[r2SCAN-D4//ωB97X-D3(BJ)] the gas-phase abstraction RhCl(CO)2 + SiCl3 → Rh(CO)2 + SiCl4 (remark: the same calculation in ωB97M-V missed its lab check on activation energies; the saddle lies below the separated products; part of the path wasn't followed, so the barrier may be higher): transition-state enthalpy at 298 K (relative to the separated reactants, doublet path) = -90.0 kJ/mol
[r2SCAN-D4//ωB97X-D3(BJ) (ωB97X-V for some structures)] gas-phase oxidative addition MoCp(CO)(NO) + CH4 → MoH(CH3)Cp(CO)(NO) (remark: the same calculation in ωB97M-V missed its lab check on activation energies): singlet TS enthalpy at 298 K with respect to the isolated reactants (step 2 of 2) = -17.4 kJ/mol
[ωB97M-V//ωB97X-D3(BJ)] gas-phase protolysis Pt(MeCp)(CH3)3 + HCOOH → Pt(HCOO)(MeCp)(CH3)2 + CH4 (remark: this method missed its lab check on activation energies): singlet TS enthalpy at 298 K with respect to the isolated reactants (step 1 of 2) = 139.9 kJ/mol
[r2SCAN-D4//ωB97X-D3(BJ)] gas-phase ligand exchange Ir(acac)(CO)2 + SiH(CH3)3 → IrH(CO)2 + Si(CH3)3(OC(CH3)(CHC(CH3)(O))), acac: acetylacetonate (remark: not checked against measurements): singlet TS enthalpy at 298 K with respect to the isolated reactants (step 2 of 2) = 97.9 kJ/mol
[PW6B95-D3(BJ)//ωB97X-D3(BJ)] the gas-phase ligand exchange Rh(CH2CHCH2)3 + AlH(CH3)2 → RhH(CH2CHCH2)2 + Al(CH2CHCH2)(CH3)2 (remark: not checked against measurements): singlet TS enthalpy at 298 K with respect to the isolated reactants (step 2 of 2) = -45.9 kJ/mol
[PBE0-D3(BJ)//ωB97X-D3(BJ)] gas-phase oxidative addition of H2 to MoBr4 to form MoH2Br4 (remark: the same calculation in ωB97M-V missed its lab check on activation energies; part of the path wasn't followed, so the barrier may be higher): 298 K enthalpy of the transition structure on the singlet PES relative to infinitely separated reactants = 164.6 kJ/mol
[PBE0-D3(BJ)//ωB97X-D3(BJ)] gas-phase ligand exchange IrCp(CO)2 + AlCl3 → IrCl(CO)2 + AlCpCl2 (remark: not checked against measurements; one step's saddle wasn't found in DFT): singlet TS enthalpy at 298 K with respect to the isolated reactants (step 2 of 2) = 17.5 kJ/mol
[PW6B95-D3(BJ)//ωB97X-D3(BJ)] metathesis reaction Rh(CH2CHCH2)(CO)2 + Si2H6 → RhH(CO)2 + CH2CHCH2SiH2SiH3 in the gas phase (remark: not checked against measurements; a lower saddle may exist): singlet TS enthalpy at 298 K with respect to the isolated reactants (step 1 of 2) = 5.1 kJ/mol
[PBE0-D3(BJ)//ωB97X-D3(BJ)] gas-phase reaction Hf(N(CH3)2)3Cp + cyclo[OSiH2OSiH2] → Hf(OSiH2OSiH2N(CH3)2)(N(CH3)2)2Cp, second reactant: a molecular model of a siloxane ring of two Si; surface modeled: silica (remark: not checked against measurements): singlet TS enthalpy at 298 K with respect to the isolated reactants (step 2 of 2) = -112.2 kJ/mol
[PBE0-D3(BJ)//ωB97X-D3(BJ)] gas-phase ligand exchange Rh(MeCp)(chd) + AlH3 → RhH(chd) + AlH2(MeCp), chd: 1,3-cyclohexadiene (remark: not checked against measurements; one step's saddle wasn't found in DFT): singlet TS enthalpy at 298 K with respect to the isolated reactants (step 1 of 2) = 1.2 kJ/mol
[PW6B95-D3(BJ)//ωB97X-D3(BJ)] gas-phase ligand exchange Ir(EtCp)(chd) + AlH3 → IrH(chd) + AlH2(EtCp), chd: 1,3-cyclohexadiene (remark: not checked against measurements): singlet TS enthalpy at 298 K with respect to the isolated reactants (step 1 of 2) = 28.8 kJ/mol
[ωB97M-V//ωB97X-D3(BJ)] gas-phase ligand exchange Pt(MeCp)(CH3)3 + Al(CH3)3 → Pt(CH3)4 + Al(MeCp)(CH3)2 (remark: not checked against measurements; DFT didn't confirm the whole path): singlet TS enthalpy at 298 K with respect to the isolated reactants (step 1 of 2) = 53.7 kJ/mol
[r2SCAN-D4//ωB97X-D3(BJ)] metathesis reaction B(CH3)3 + Zn(C2H5)2 → B(CH2CH3)(CH3)2 + Zn(C2H5)(CH3) in the gas phase (remark: not checked against measurements): singlet TS enthalpy at 298 K with respect to the isolated reactants (step 2 of 2) = 1.7 kJ/mol
[ωB97M-V//ωB97X-D3(BJ)] the gas-phase oxidative addition Co(CH2CHCH2)(CO)2 + H2 → CoH2(CH2CHCH2)(CO)2 (remark: this method missed its lab check on activation energies): singlet TS enthalpy at 298 K with respect to the isolated reactants (step 2 of 2) = 22.8 kJ/mol
[PBE0-D3(BJ)//ωB97X-D3(BJ)] the gas-phase addition MoO2I2 + NH3 → Mo(NH2O)(OH)I2 (remark: not checked against measurements; part of the path wasn't followed, so the barrier may be higher): enthalpy change from the isolated reactants to the transition state of step 2 of 2 on the S = 1 surface at 298 K = 265.9 kJ/mol
[CCSD(T)//ωB97X-D3(BJ)] metathesis reaction MoOCl4 + AlH(CH3)2 → MoH(O)Cl3 + Al(CH3)2Cl in the gas phase (remark: not checked against measurements; a lower saddle may exist; its basis overbinds saddles with such heavy atoms, so the barrier is probably too low): singlet TS enthalpy at 298 K with respect to the isolated reactants (step 2 of 2) = -110.0 kJ/mol
[r2SCAN-D4//ωB97X-D3(BJ)] metathesis reaction TiF4 + Al(CH3)3 → Ti(CH3)F3 + Al(CH3)2F in the gas phase (remark: not checked against measurements): singlet TS enthalpy at 298 K with respect to the isolated reactants (step 2 of 2) = -41.4 kJ/mol
[r2SCAN-D4//ωB97X-D3(BJ)] formation of IrCl(CO)2 and SiH2ClOC(CH3)(CHC(CH3)(O)) from Ir(acac)(CO)2 and SiH2Cl2 via gas-phase ligand exchange, acac: acetylacetonate (remark: not checked against measurements): singlet TS enthalpy at 298 K with respect to the isolated reactants (step 2 of 2) = 88.1 kJ/mol
[PW6B95-D3(BJ)//ωB97X-D3(BJ)] gas-phase reaction SiCl(CH3)3 + Si(NH2)4 → Si(CH3)3(NHSi(NH2)3) + HCl, second reactant: a molecular model of an amino group; surface modeled: silicon nitride (remark: not checked against measurements): singlet TS enthalpy at 298 K with respect to the isolated reactants (step 1 of 2) = 70.9 kJ/mol
[PBE0-D3(BJ)//ωB97X-D3(BJ)] the gas-phase addition MoO2F2 + HCHO → Mo(HCOO)(OH)F2 (remark: not checked against measurements): singlet TS enthalpy at 298 K with respect to the isolated reactants (step 1 of 2) = 34.9 kJ/mol
[PBE0-D3(BJ)//ωB97X-D3(BJ)] metathesis reaction BBr3 + AlCl3 → BBr2Cl + AlBrCl2 in the gas phase (remark: not checked against measurements): singlet TS enthalpy at 298 K with respect to the isolated reactants (step 1 of 2) = -30.2 kJ/mol
[PBE0-D3(BJ)//ωB97X-D3(BJ)] metathesis reaction TiCl4 + Al(C2H5)3 → Ti(C2H5)Cl3 + Al(C2H5)2Cl in the gas phase (remark: not checked against measurements): singlet TS enthalpy at 298 K with respect to the isolated reactants (step 2 of 2) = -30.3 kJ/mol
[PBE0-D3(BJ)//ωB97X-D3(BJ)] reaction of PtCl2(CO)2 with SiH4 to form Pt(SiH3)Cl(CO)2 and HCl in the gas phase (remark: not checked against measurements): singlet TS enthalpy at 298 K with respect to the isolated reactants (step 2 of 2) = 88.1 kJ/mol
[r2SCAN-D4//ωB97X-D3(BJ)] gas-phase formation of Ta(NH2NH)Br4 and HBr from TaBr5 and N2H4 by protonolysis (remark: the same calculation in ωB97M-V missed its lab check on activation energies): singlet TS enthalpy at 298 K with respect to the isolated reactants (step 1 of 2) = -32.7 kJ/mol
[PW6B95-D3(BJ)//ωB97X-D3(BJ)] metathesis reaction TiBr4 + Al(C2H5)3 → Ti(C2H5)Br3 + Al(C2H5)2Br in the gas phase (remark: not checked against measurements): singlet TS enthalpy at 298 K with respect to the isolated reactants (step 1 of 2) = -29.7 kJ/mol
[r2SCAN-D4//ωB97X-D3(BJ)] metathesis reaction Rh(CH2CHCH2)(CO)2 + Al(CH3)3 → Rh(CH3)(CO)2 + Al(CH2CHCH2)(CH3)2 in the gas phase (remark: not checked against measurements): singlet TS enthalpy at 298 K with respect to the isolated reactants (step 1 of 2) = 16.7 kJ/mol
[ωB97M-V//ωB97X-D3(BJ)] bimolecular gas-phase addition step HCHO + MoO2Cl2 → Mo(HCOO)(OH)Cl2 (remark: not checked against measurements): singlet TS enthalpy at 298 K with respect to the isolated reactants (step 2 of 2) = 202.4 kJ/mol
[ωB97M-V//ωB97X-D3(BJ)] gas-phase ligand exchange Pt(acac)2 + SiH2Cl2 → Pt(acac)Cl + SiH2ClOC(CH3)(CHC(CH3)(O)), acac: acetylacetonate (remark: not checked against measurements): singlet TS enthalpy at 298 K with respect to the isolated reactants (step 2 of 2) = 79.5 kJ/mol
[r2SCAN-D4//ωB97X-D3(BJ)] gas-phase ligand exchange Ir(acac)(CO)2 + Al(CH3)2Cl → IrCl(CO)2 + Al(acac)(CH3)2, acac: acetylacetonate (remark: not checked against measurements): singlet TS enthalpy at 298 K with respect to the isolated reactants (step 1 of 2) = -45.6 kJ/mol
[CCSD(T)//ωB97X-D3(BJ)] the gas-phase oxidative addition RhH(CO)3 + H2 → RhH3(CO)3 (remark: the same calculation in ωB97M-V missed its lab check on activation energies; a lower saddle may exist; its basis overbinds saddles with such heavy atoms, so the barrier is probably too low): singlet TS enthalpy at 298 K with respect to the isolated reactants (step 1 of 2) = 1.0 kJ/mol
[PBE0-D3(BJ)//ωB97X-D3(BJ)] the gas-phase reaction Si(OCH3)3(CH2CH2CH3) + cyclo[OSiH2OSiH2OSiH2] → Si(OCH3)2(CH2CH2CH3)(OSiH2OSiH2OSiH2OCH3), second reactant: a molecular model of a siloxane ring of three Si; surface modeled: silica (remark: not checked against measurements; a lower saddle may exist): singlet TS enthalpy at 298 K with respect to the isolated reactants (step 1 of 2) = 32.8 kJ/mol
[PW6B95-D3(BJ)//ωB97X-D3(BJ)] metathesis reaction RuCl2(CO)3 + AlH3 → RuHCl(CO)3 + AlH2Cl in the gas phase (remark: not checked against measurements): singlet TS enthalpy at 298 K with respect to the isolated reactants (step 2 of 2) = -238.5 kJ/mol